crystal, symmetry, functional, result
LaAg, Pnma, DFT-r2SCAN, ⟨q_Bader⟩(La) 1.26 e; ⟨q_Bader⟩(Ag) -1.26 e
Ag2HfF6, P-62m, DFT-r2SCAN, ⟨q_Bader⟩(Ag) 0.82 e; ⟨q_Bader⟩(Hf) 2.90 e; ⟨q_Bader⟩(F) -0.76 e
PtCu₆Zn, P4/mmm, DFT-r2SCAN, ⟨q_Bader⟩(Pt) -0.74 e; ⟨q_Bader⟩(Cu) 0.08 e; ⟨q_Bader⟩(Zn) 0.26 e
KCuPaSe₄, P2₁/m, r2SCAN+rVV10, ⟨q_Bader⟩(K) 0.82 e; ⟨q_Bader⟩(Cu) 0.35 e; ⟨q_Bader⟩(Pa) 2.12 e; ⟨q_Bader⟩(Se) -0.82 e
Ca2Pd4Ga3, Cmce, DFT-r2SCAN, ⟨q_Bader⟩(Ca) 1.39 e; ⟨q_Bader⟩(Pd) -0.84 e; ⟨q_Bader⟩(Ga) 0.20 e
CuSnOS, P4/nmm, r2SCAN+rVV10, ⟨q_Bader⟩(Cu) 0.69 e; ⟨q_Bader⟩(Sn) 1.37 e; ⟨q_Bader⟩(O) -1.34 e; ⟨q_Bader⟩(S) -0.72 e
InCrF3, P-1, r2SCAN+U+rVV10, ⟨q_Bader⟩(In) 0.78 e; ⟨q_Bader⟩(Cr) 1.58 e; ⟨q_Bader⟩(F) -0.79 e
LaCu₃O₄, Pm3̄n, r2SCAN+U, ⟨q_Bader⟩(La) 2.13 e; ⟨q_Bader⟩(Cu) 0.88 e; ⟨q_Bader⟩(O) -1.20 e
K3Bi, P63cm, r2SCAN+rVV10, ⟨q_Bader⟩(K) 0.69 e; ⟨q_Bader⟩(Bi) -2.08 e
CsHgPO₄, Pnma, DFT-r2SCAN, ⟨q_Bader⟩(Cs) 0.90 e; ⟨q_Bader⟩(Hg) 1.12 e; ⟨q_Bader⟩(P) 3.84 e; ⟨q_Bader⟩(O) -1.46 e
NbMnRu2, Fm-3m, DFT-r2SCAN, ⟨q_Bader⟩(Nb) 1.26 e; ⟨q_Bader⟩(Mn) 0.67 e; ⟨q_Bader⟩(Ru) -0.96 e
BaCu2Te2Se6, P-1, r2SCAN+rVV10, ⟨q_Bader⟩(Ba) 1.48 e; ⟨q_Bader⟩(Cu) 0.53 e; ⟨q_Bader⟩(Te) 0.36 e; ⟨q_Bader⟩(Se) -0.54 e
Cr3Si-type Mo₃Pt, -, DFT-r2SCAN, ⟨q_Bader⟩(Mo) 0.48 e; ⟨q_Bader⟩(Pt) -1.43 e
Ca₂Ru₂GeSi, P4mm, DFT-r2SCAN, ⟨q_Bader⟩(Ca) 1.35 e; ⟨q_Bader⟩(Ru) -0.89 e; ⟨q_Bader⟩(Ge) -0.69 e; ⟨q_Bader⟩(Si) -0.22 e
Ag3IF3, C2/m, DFT-r2SCAN, ⟨q_Bader⟩(Ag) 0.77 e; ⟨q_Bader⟩(I) -0.10 e; ⟨q_Bader⟩(F) -0.73 e
MgPt₅As, P4/mmm, DFT-r2SCAN, ⟨q_Bader⟩(Mg) 1.67 e; ⟨q_Bader⟩(Pt) -0.42 e; ⟨q_Bader⟩(As) 0.43 e
C5H4Br13Cu5N, P-1, r2SCAN+rVV10, ⟨q_Bader⟩(N) -1.34 e; ⟨q_Bader⟩(H) 0.24 e; ⟨q_Bader⟩(Cu) 0.82 e; ⟨q_Bader⟩(C) 0.22 e; ⟨q_Bader⟩(Br) -0.37 e
MnPdPt2, I4/mmm, DFT-r2SCAN, ⟨q_Bader⟩(Mn) 1.08 e; ⟨q_Bader⟩(Pd) -0.10 e; ⟨q_Bader⟩(Pt) -0.49 e
CaMg₁₄CrO₁₆, Pmmm, r2SCAN+U, ⟨q_Bader⟩(Ca) 1.48 e; ⟨q_Bader⟩(Mg) 1.74 e; ⟨q_Bader⟩(Cr) 1.42 e; ⟨q_Bader⟩(O) -1.71 e
Th₂Rh₆B, Fm3̄m, DFT-r2SCAN, ⟨q_Bader⟩(Th) 1.76 e; ⟨q_Bader⟩(Rh) -0.60 e; ⟨q_Bader⟩(B) 0.06 e
Mn₂Pd₄GaSn, R3̄m, DFT-r2SCAN, ⟨q_Bader⟩(Mn) 0.90 e; ⟨q_Bader⟩(Pd) -0.69 e; ⟨q_Bader⟩(Ga) 0.49 e; ⟨q_Bader⟩(Sn) 0.46 e
MgO, R3̄m, DFT-r2SCAN, ⟨q_Bader⟩(Mg) 1.74 e; ⟨q_Bader⟩(O) -1.74 e
C24H12Cl4O8S8, C2/m, r2SCAN+rVV10, ⟨q_Bader⟩(C) 0.14 e; ⟨q_Bader⟩(H) 0.34 e; ⟨q_Bader⟩(O) -1.22 e; ⟨q_Bader⟩(S) 0.40 e; ⟨q_Bader⟩(Cl) -0.25 e
ZrPd₃Zn₂, P4/mmm, DFT-r2SCAN, ⟨q_Bader⟩(Zr) 1.38 e; ⟨q_Bader⟩(Pd) -0.76 e; ⟨q_Bader⟩(Zn) 0.45 e
Ca₂Au₃ZnSi₄, P4̄m2, DFT-r2SCAN, ⟨q_Bader⟩(Ca) 1.44 e; ⟨q_Bader⟩(Au) -1.31 e; ⟨q_Bader⟩(Zn) 0.21 e; ⟨q_Bader⟩(Si) 0.21 e
Ca₂GaBiP, P2₁/m, r2SCAN+rVV10, ⟨q_Bader⟩(Ca) 1.42 e; ⟨q_Bader⟩(Ga) -0.13 e; ⟨q_Bader⟩(Bi) -1.02 e; ⟨q_Bader⟩(P) -1.68 e
Y2IrAuGa4, Amm2, DFT-r2SCAN, ⟨q_Bader⟩(Y) 1.71 e; ⟨q_Bader⟩(Ir) -1.69 e; ⟨q_Bader⟩(Au) -1.48 e; ⟨q_Bader⟩(Ga) -0.06 e
Sr₂PtO₄, I4₁/acd, DFT-r2SCAN, ⟨q_Bader⟩(Sr) 1.60 e; ⟨q_Bader⟩(Pt) 1.56 e; ⟨q_Bader⟩(O) -1.19 e
Na2ZnV2O7, P-421m, DFT-r2SCAN, ⟨q_Bader⟩(Na) 0.91 e; ⟨q_Bader⟩(Zn) 1.39 e; ⟨q_Bader⟩(V) 2.24 e; ⟨q_Bader⟩(O) -1.10 e
TaRh2Pt4, C2/m, DFT-r2SCAN, ⟨q_Bader⟩(Ta) 1.75 e; ⟨q_Bader⟩(Rh) -0.19 e; ⟨q_Bader⟩(Pt) -0.34 e
NaTi2I6, C2, r2SCAN+U+rVV10, ⟨q_Bader⟩(Na) 0.87 e; ⟨q_Bader⟩(Ti) 1.52 e; ⟨q_Bader⟩(I) -0.65 e
K₃YbSi₂O₇, P6₃/mcm, DFT-r2SCAN, ⟨q_Bader⟩(K) 0.85 e; ⟨q_Bader⟩(Yb) 2.23 e; ⟨q_Bader⟩(Si) 3.31 e; ⟨q_Bader⟩(O) -1.63 e